Calculated properties

ωB97X-D3(BJ) gives gaseous ZnBr2⁺ (doublet, cation of: zinc dibromide) a Hirshfeld charge on the Zn atom of 0.64 e, a least positive Hirshfeld charge on one Br atom of -0.07 e, a most positive Hirshfeld charge on one Br atom of 0.43 e, a Hirshfeld spin population on the Zn atom of 0.02, a lowest Hirshfeld spin population on one Br atom of 0.03 and a highest Hirshfeld spin population on one Br atom of 0.95.
LAK on r²SCAN geometries gives an O atom (bonded to 2 In and 1 Ga at 1.81 to 2.13 Å) in amorphous In-Ga mixed oxide with a molar In-to-Ga ratio of 2:1 (defect-free, quenched sample 1) (remark: such values missed their lab check; a learned potential made the glass) a quadrupole coupling C_Q of ¹⁷O of 5.57 MHz.
r²SCAN ΔSCF on r²SCAN+rVV10 geometries gives a Cl atom (bonded to Si of the surface) of reacted HCl (split into Cl (on Si) and H (on Si)) on Si(100)-p(2×2) (clean, buckled dimers) (coverage 0.85 per nm²) (remark: not checked against measurements; other products may be lower) a core-level Cl 2p3/2 binding-energy shift (relative to Cl bonded to H in gaseous HCl) of -3.38 eV, an initial-state part of the Cl 2p3/2 shift (relative to Cl bonded to H in gaseous HCl) of -0.17 eV and a final-state (screening) part of the Cl 2p3/2 shift (relative to Cl bonded to H in gaseous HCl) of -3.21 eV.
transition-state theory on ωB97M-V//r²SCAN+rVV10 gives tetrakis(dimethylamido)hafnium adsorbed on a full inhibitor layer of (dimethylamino)trimethylsilane (bound by SiMe3(NMe2) + H* → SiC3H9* + C2H7N; 2.5 per nm²) on a-HfO2 (6.7 OH/nm²) (1.19 nm² cell) (remark: not checked against measurements; one patch of a glass that a learned potential made; with estimated vibrations) a Arrhenius activation energy of molecular desorption (250 °C) of 0.99 eV, a log10 of the rate constant of molecular desorption in s⁻¹ (150 °C) of 7.3, a log10 of the rate constant of molecular desorption in s⁻¹ (250 °C) of 9.6 and a log10 of the rate constant of molecular desorption in s⁻¹ (350 °C) of 11.1.
LC-ωPBE-D3(BJ)/SMD//B3LYP-D4 gives NH3-mediated In–P bond hydrolysis in In(OH)2(H2O)–PH2 (InP cluster model) in water (3 further explicit waters, etchant at 1 mol/L, an alternative to the lowest path found, a path on which the metal first binds the new group) (remark: this method missed its lab check; the metal has fewer neighbors than in many solids, so may react far more easily than its film; the metal may hold too few waters; ωB97M-V's barriers on metals are below measured ones) a Gibbs energy barrier at 25 °C (largest rise from the reactants or any minimum reached first) of 93.9 kJ/mol.
RPBE predicts that caesium (No. 225) has a lattice constant a of 8.085 Å.
rev-vdW-DF2 gives the band of the Si-O stretch of OH bonded to Si (mixed with the bend of OH bonded to Si; motion of the slab's own bonds; 4 modes per cell) at the reacting site before the step O-H* + SiH2I2 → O-SiH2I* + HI on SiO2(101) (α-cristobalite, 4.9 single silanols/nm²) (1.6 nm² cell) a mean length of the stretching bonds of 1.644 Å.
PBEsol ΔSCF on r²SCAN+rVV10 geometries gives an O atom (bonded to H and S) of intact adsorbed MeSO3H on Cu(111) (clean surface) (coverage 1.14 per nm²) (remark: its lab check passed, but had no case like this) a core-level O 1s binding energy (from the Fermi level, calibrated to one measured line) of 533.12 eV.
LC-ωPBE-D3(BJ)/SMD//B3LYP-D4 predicts that water-induced Si–O bond scission of Si(OCH2CH3)3-OCH2CH3 in aqueous medium (3 further explicit waters, in pure water, associative path) (remark: this method missed its lab check) has a Gibbs energy of the reactant complex relative to the separated reactants (25 °C) of 16.5 kJ/mol, a Gibbs energy of the first transition state relative to the separated reactants (Si-O forms and 3 H transfers, 25 °C) of 100.9 kJ/mol, a Gibbs energy of the first intermediate relative to the separated reactants (adduct, 25 °C) of 57.8 kJ/mol, a Gibbs energy of the second intermediate relative to the separated reactants (adduct, 25 °C) of 103.1 kJ/mol and a Gibbs energy of the product complex relative to the separated reactants (25 °C) of 6.0 kJ/mol.
CCSD(T)//ωB97X-D3(BJ) gives the gas-phase dissociative ionization e⁻ + BiMe2 → BiMe + CH3⁺ + 2 e⁻ (remark: not checked against measurements) a thermochemical threshold energy at 0 K of 11.51 eV.
HISS predicts that a regular Si-Si bond with added H and NH2 near the interface of SiO2 on Si(001) (model 2) (1.9 Å into the Si from interface 1) (remark: one site in one model; a lower structure may be missing; not checked against measurements) has a passivation reaction energy (negative if exothermic) exchanging atoms with H2 molecules and N2 molecules (Fermi level at mid-gap of Si) of -1.12 eV and a passivation reaction energy (negative if exothermic) from NH3 (Fermi level at mid-gap of Si) of 0.11 eV.
PBEsol on HSE06 geometries predicts that the V(Zr)–V(O) complex in m-zirconium(IV) oxide (charge -3, spin 1/2, on the O site with 3 Zr at a mean 2.09 Å, about C1 symmetry, nucleus: Zr with 6 O at 2.05 to 2.27 Å, 3.43 Å from the atom with the most spin) (remark: hardly checked against measurements for such a metal; the orbital term is left out, and may be large; the isotropic part lacks core polarization) has an axial ⁹¹Zr hyperfine coupling b (A∥ = a + 2b) of -12.3 MHz.
r²SCAN+rVV10 predicts that wurtzite AlN alloyed with Sc at 16.7% of the cation sites ((0001) film at +3% biaxial strain, one quasi-random Al40Sc8N48 cell) has a mean Born effective charge of Al (perpendicular to c) of 2.59 e, a mean Born effective charge of Al (along c) of 2.79 e, a mean Born effective charge of Sc (perpendicular to c) of 2.93 e, a mean Born effective charge of Sc (along c) of 3.35 e, a mean Born effective charge of N (perpendicular to c) of -2.65 e and a mean Born effective charge of N (along c) of -2.88 e.
ωB97X-D3(BJ) predicts that gaseous GeH3Et⁺ (doublet, cation of: ethylgermane) has a Ge-H distance (center to ligand) of 1.519 Å, a Ge-C distance (center to ligand) of 2.278 Å, a smallest C-Ge-H angle of 98 degrees, a largest C-Ge-H angle of 99 degrees and a H-Ge-H angle of 118 degrees.
DD-PBE0 on HSE06 geometries predicts that the H(i)–V(N) complex in beta-trisilicon tetranitride (charge -1, spin 1/2, on the N site with 3 Si at a mean 1.74 Å, about C1 symmetry, nucleus: Si with 4 N at 1.71 to 1.74 Å, 5.48 Å from the atom with the most spin) (remark: this charge is never the stable one) has a net spin on the atom (in its Voronoi cell) of 0.011 electrons.
r²SCAN+rVV10 predicts that monolayer MoS2 with an adsorbed Ta_5 cluster (lowest heaped or upright form) has a shortest Ta-Ta distance within the cluster of 2.55 Å, a shortest distance to a surface S atom of 2.31 Å, a net Bader charge on the cluster of 2.63 e, a net Hirshfeld spin moment on the cluster of 0.7 μB and an adhesion energy against the free cluster frozen in this shape (positive if bound) of 6.53 eV.
r²SCAN on HSE06 geometries predicts that the O(i)–H(i) complex in 4H-carborundum (4H polytype, charge 0, spin 1/2, about C1 symmetry, nucleus: O with 1 C at 1.41 Å and 2 Si at 1.73 to 1.87 Å, part of the defect, 1.87 Å from the atom with the most spin) (remark: this charge is never the stable one; in a test radical the isotropic part was over 25% off the all-electron value) has an isotropic ¹⁷O hyperfine coupling a of -57.7 MHz and an axial ¹⁷O hyperfine coupling b (A∥ = a + 2b) of -0.35 MHz.
scalar-relativistic LDA gives a free pair of neutral indium and lead atoms (lowest electronic state found, head-on collision, by centre-of-mass energy) (remark: not checked against measurements; lacks spin-orbit coupling, which matters here) a distance of closest approach (at 1 eV) of 2.091 Å, a distance of closest approach (at 3 eV) of 1.979 Å, a distance of closest approach (at 10 eV) of 1.782 Å, a distance of closest approach (at 30 eV) of 1.551 Å and a distance of closest approach (at 100 eV) of 1.280 Å.
r²SCAN ΔSCF predicts that a Zn atom (neighbours O at 1.84, 1.86 and 1.87 Å; nearest metal Ga at 3.04 Å; 2.29 Å from the defect) at an O vacancy (charge +2; the missing O was bonded to 1 In and 3 Zn; nearest metals In at 2.2 Å, Zn at 2.3 Å, Zn at 2.4 Å, Zn at 2.5 Å and Ga at 3.6 Å) in amorphous InGaZnO4 of low density (5.24 g/cm³) (remark: not checked against measurements; a learned potential made the glass; includes a lasting rearrangement of the glass; without the cell's charged background, about 0.2 eV higher per unit of positive charge) has a core-level Zn 2p binding-energy shift (relative to its element's mean in the defect-free film) of 0.38 eV.
r²SCAN-D4//ωB97X-D3(BJ) predicts that the gas-phase abstraction Ir(EtCp)(cod) + CH3 → Ir(cyclo[C(CHCH3)CHCHCHCH])(cod) + CH4 (cod: 1,5-cyclooctadiene) (remark: the same calculation in ωB97M-V missed its lab check on activation energies) has an activation enthalpy at 298 K (from separated reactants, doublet path) of 20.2 kJ/mol.
PBEsol predicts that an adsorbed tin cluster of 4 atoms on the clean Ta-terminated θ-TaN(0001) surface (lowest heaped or upright form) has a shortest Sn-Sn distance within the cluster of 2.91 Å, a shortest distance to a surface Ta atom of 2.73 Å, a net Bader charge on the cluster of -0.70 e, a net Hirshfeld spin moment on the cluster of 0.0 μB and an adhesion energy against the free cluster frozen in this shape (positive if bound) of 10.10 eV.
r²SCAN-D4//ωB97X-D3(BJ) predicts that gaseous TaCl5(PMe3) (name: pentachloro(trimethylphosphine)tantalum) (remark: not checked against measurements) has a vertical ionization energy of 9.20 eV, an adiabatic ionization energy of 8.57 eV, a vertical electron affinity of 1.69 eV, an adiabatic electron affinity of 2.03 eV and an anion vertical detachment energy of 2.28 eV.
r²SCAN gives a Ga atom (bonded to 4 O; 3.05 Å from the defect) at interstitial H (charge -1; as a hydroxyl; nearest metals Zn at 2.4 Å, Zn at 2.6 Å, Zn at 2.6 Å, Ga at 2.7 Å and In at 2.7 Å) in amorphous In-Ga-Zn-O (In:Ga:Zn = 1:1:4) (remark: such values missed their lab check; a learned potential made the glass; the structure isn't a minimum in HSE06; it may ionize in a larger cell; metals trap two of the electrons, and in HSE06 such forms are almost never as stable as charge +1) a quadrupole coupling C_Q of ⁷¹Ga of -15.9 MHz and a field-gradient asymmetry η of 0.69.
r²SCAN predicts that an O atom (bonded to 1 In, 1 Ga and 2 Zn at 1.89 to 2.23 Å) in amorphous In-Ga-Zn-O (In:Ga:Zn = 3:1:1) (defect-free, quenched sample 3) (remark: such values missed their lab check; a learned potential made the glass) has a quadrupole coupling C_Q of ¹⁷O of -1.95 MHz and a field-gradient asymmetry η of 0.80.